Task: estimate the DFT-r2SCAN result for Fe2RhAu intermetallic (#139).
Answer: electric field gradient (EFG) V_zz at rhodium nuclei 0.52 ×10²¹ V/m², electric field gradient (EFG) V_zz at gold nuclei 13.4 ×10²¹ V/m² and asymmetry parameter of the electric field gradient at Au 0.00

Task: estimate the DFT-r2SCAN result for BaAu6Al intermetallic (#166).
Answer: electric field gradient (EFG) V_zz at gold nuclei -12.2 ×10²¹ V/m² and asymmetry parameter of the electric field gradient at Au 0.17

Q: What does DFT-r2SCAN give for the gold hafnium nitride AuHfN (#139)?
A: The electric field gradient (EFG) V_zz at gold nuclei is 37.6 ×10²¹ V/m², the asymmetry parameter of the electric field gradient at Au is 0.21, the modulus of the gold nuclear quadrupole coupling e²Qq/h is 497 MHz, the highest nuclear quadrupole resonance frequency of gold is 250 MHz and the electric field gradient (EFG) V_zz at hafnium nuclei is 23.0 ×10²¹ V/m².

Task: estimate the DFT-r2SCAN result for the indium hafnium iridium oxide InHfIrO6 (#102).
Answer: electric field gradient (EFG) V_zz at hafnium nuclei 18.9 ×10²¹ V/m² and asymmetry parameter of the electric field gradient at Hf 0.19

Q: What does r2SCAN+rVV10 give for ordered Mg0.5Hg0.5Se (#115)?
A: The electric field gradient (EFG) V_zz at mercury nuclei is -1.99 ×10²¹ V/m² and the asymmetry parameter of the electric field gradient at Hg is 0.00.

Q: What does DFT-r2SCAN give for Ba2Ag2Au4Al (I4/mmm)?
A: The electric field gradient (EFG) V_zz at gold nuclei is -24.9 ×10²¹ V/m², the asymmetry parameter of the electric field gradient at Au is 0.21, the modulus of the gold nuclear quadrupole coupling e²Qq/h is 329 MHz and the highest nuclear quadrupole resonance frequency of gold is 166 MHz.

Q: What does DFT-r2SCAN give for Mg2HfAu3 (P4/mmm)?
A: The electric field gradient (EFG) V_zz at hafnium nuclei is 5.61 ×10²¹ V/m².

Task: estimate the DFT-r2SCAN result for LaIrSiN (#129).
Answer: electric field gradient (EFG) V_zz at iridium nuclei 12.1 ×10²¹ V/m² and asymmetry parameter of the electric field gradient at Ir 0.00

Q: What does DFT-r2SCAN give for KHg(HF2)F4 (#2)?
A: The electric field gradient (EFG) V_zz at mercury nuclei is -13.7 ×10²¹ V/m² and the asymmetry parameter of the electric field gradient at Hg is 0.33.

Task: estimate the DFT-r2SCAN result for SrMgAu2Zn2 intermetallic (#164).
Answer: electric field gradient (EFG) V_zz at gold nuclei 19.7 ×10²¹ V/m², asymmetry parameter of the electric field gradient at Au 0.00, modulus of the gold nuclear quadrupole coupling e²Qq/h 261 MHz and highest nuclear quadrupole resonance frequency of gold 130 MHz

Task: estimate the DFT-r2SCAN result for Zr3Ir2Sn3 intermetallic (#189).
Answer: electric field gradient (EFG) V_zz at iridium nuclei 16.8 ×10²¹ V/m² and asymmetry parameter of the electric field gradient at Ir 0.00

Q: What does DFT-r2SCAN give for La3Ir (Pnma)?
A: The electric field gradient (EFG) V_zz at iridium nuclei is 26.6 ×10²¹ V/m², the asymmetry parameter of the electric field gradient at Ir is 0.10, the modulus of the iridium nuclear quadrupole coupling e²Qq/h is 525 MHz and the highest nuclear quadrupole resonance frequency of iridium is 263 MHz.

Task: estimate the DFT-r2SCAN result for LiIrGe (P4/nmm).
Answer: electric field gradient (EFG) V_zz at iridium nuclei 23.3 ×10²¹ V/m² and asymmetry parameter of the electric field gradient at Ir 0.00

Q: What does r2SCAN+rVV10 give for Ba5Hg2Sb4O2 (#12)?
A: The electric field gradient (EFG) V_zz at mercury nuclei is -11.3 ×10²¹ V/m², the asymmetry parameter of the electric field gradient at Hg is 0.47, the modulus of the mercury nuclear quadrupole coupling e²Qq/h is 106 MHz and the highest nuclear quadrupole resonance frequency of mercury is 54.8 MHz.

Task: estimate the DFT-r2SCAN result for TiCoNiPt intermetallic (#47).
Answer: electric field gradient (EFG) V_zz at platinum nuclei 7.47 ×10²¹ V/m² and asymmetry parameter of the electric field gradient at Pt 0.98

Q: What does DFT-r2SCAN give for Ca7Pt2Ag2 (Imm2)?
A: The electric field gradient (EFG) V_zz at platinum nuclei is 9.69 ×10²¹ V/m² and the asymmetry parameter of the electric field gradient at Pt is 0.77.

Task: estimate the DFT-r2SCAN result for YPt2Zn4 intermetallic (#136).
Answer: electric field gradient (EFG) V_zz at platinum nuclei 30.1 ×10²¹ V/m² and asymmetry parameter of the electric field gradient at Pt 0.02

Q: What does r2SCAN+U give for SrCoIrO6 (P312)?
A: The electric field gradient (EFG) V_zz at iridium nuclei is 16.1 ×10²¹ V/m², the asymmetry parameter of the electric field gradient at Ir is 0.67, the modulus of the iridium nuclear quadrupole coupling e²Qq/h is 317 MHz and the highest nuclear quadrupole resonance frequency of iridium is 170 MHz.

Q: What does DFT-r2SCAN give for the lanthanum tin nitride La9Sn3N2 (#164)?
A: The electric field gradient (EFG) V_zz at nitrogen nuclei is -0.07 ×10²¹ V/m², the modulus of the nitrogen nuclear quadrupole coupling e²Qq/h is 0.035 MHz and the highest nuclear quadrupole resonance frequency of nitrogen is 0.026 MHz.

Q: What does DFT-r2SCAN give for filled skutterudite UPt4Ge12?
A: The electric field gradient (EFG) V_zz at platinum nuclei is 6.83 ×10²¹ V/m², the asymmetry parameter of the electric field gradient at Pt is 0.00 and the asymmetry parameter of the electric field gradient at Ge is 0.28.

Task: estimate the r2SCAN+rVV10 result for the mercury aluminum chloride HgAl2Cl8 (#15).
Answer: electric field gradient (EFG) V_zz at mercury nuclei -4.48 ×10²¹ V/m², asymmetry parameter of the electric field gradient at Hg 0.16, modulus of the mercury nuclear quadrupole coupling e²Qq/h 41.9 MHz and highest nuclear quadrupole resonance frequency of mercury 21.1 MHz

Q: What does r2SCAN+rVV10 give for CsAuAsS3 (#12)?
A: The electric field gradient (EFG) V_zz at gold nuclei is -53.9 ×10²¹ V/m² and the asymmetry parameter of the electric field gradient at Au is 0.10.

Q: What does DFT-r2SCAN give for Y5HfIr6 intermetallic (#65)?
A: The electric field gradient (EFG) V_zz at hafnium nuclei is -4.60 ×10²¹ V/m², the asymmetry parameter of the electric field gradient at Hf is 0.18, the modulus of the hafnium nuclear quadrupole coupling e²Qq/h is 375 MHz and the highest nuclear quadrupole resonance frequency of hafnium is 80.1 MHz.

Q: What does DFT-r2SCAN give for K2HgCl2F2 (Pbam)?
A: The electric field gradient (EFG) V_zz at mercury nuclei is -1.88 ×10²¹ V/m² and the asymmetry parameter of the electric field gradient at Hg is 0.10.

Q: What does r2SCAN+U give for Cs2Cu2IrO6 (R-3m)?
A: The electric field gradient (EFG) V_zz at iridium nuclei is -17.6 ×10²¹ V/m², the asymmetry parameter of the electric field gradient at Ir is 0.00, the modulus of the iridium nuclear quadrupole coupling e²Qq/h is 347 MHz and the highest nuclear quadrupole resonance frequency of iridium is 174 MHz.

Task: estimate the r2SCAN+rVV10 result for the strontium bismuth gold telluride SrBiAuTe3 (#11).
Answer: electric field gradient (EFG) V_zz at gold nuclei -4.95 ×10²¹ V/m², asymmetry parameter of the electric field gradient at Au 0.74, modulus of the gold nuclear quadrupole coupling e²Qq/h 65.4 MHz and highest nuclear quadrupole resonance frequency of gold 35.6 MHz

Q: What does DFT-r2SCAN give for IrSn4 (I41/acd)?
A: The electric field gradient (EFG) V_zz at iridium nuclei is 7.48 ×10²¹ V/m², the asymmetry parameter of the electric field gradient at Ir is 0.56, the modulus of the iridium nuclear quadrupole coupling e²Qq/h is 148 MHz and the highest nuclear quadrupole resonance frequency of iridium is 77.6 MHz.

Task: estimate the DFT-r2SCAN result for the calcium europium iridium oxide CaEu2IrO6 (#14).
Answer: electric field gradient (EFG) V_zz at iridium nuclei -10.9 ×10²¹ V/m² and asymmetry parameter of the electric field gradient at Ir 0.36

Task: estimate the DFT-r2SCAN result for Pt2Au3Zn4 (C2/m).
Answer: electric field gradient (EFG) V_zz at platinum nuclei 12.8 ×10²¹ V/m² and asymmetry parameter of the electric field gradient at Pt 0.18

Q: What does DFT-r2SCAN give for the strontium nickel gold antimonide Sr2Ni3AuSb4 (#115)?
A: The electric field gradient (EFG) V_zz at gold nuclei is -3.81 ×10²¹ V/m² and the asymmetry parameter of the electric field gradient at Au is 0.00.

Q: What does DFT-r2SCAN give for SrIrZnGa (R3m)?
A: The electric field gradient (EFG) V_zz at iridium nuclei is 21.5 ×10²¹ V/m² and the asymmetry parameter of the electric field gradient at Ir is 0.00.

Q: What does DFT-r2SCAN give for Hf3Rh2IrGa3 intermetallic (#189)?
A: The electric field gradient (EFG) V_zz at iridium nuclei is 44.5 ×10²¹ V/m², the asymmetry parameter of the electric field gradient at Ir is 0.00, the modulus of the iridium nuclear quadrupole coupling e²Qq/h is 877 MHz and the highest nuclear quadrupole resonance frequency of iridium is 439 MHz.